formula, space group, functional, density of states within about 0.2 eV of the Fermi level [states/eV per atom], mean Fermi velocity [10⁵ m/s], shear modulus (Hill average) [GPa], Young's modulus (Hill average) [GPa], elastic constant C11 [GPa], elastic constant C12 [GPa]
TaPt, P4/nmm, PBEsol, 0.467, 5.553, 89.18, 239.7, 314.6, 263.6